{"compound": "MgRuAs (magnesium ruthenium arsenide)", "space_group": "P4/nmm, #129", "system": "Co at the Ru position, 1 in 8", "method": "HSE06", "ΔE_sub [eV]": 0.97}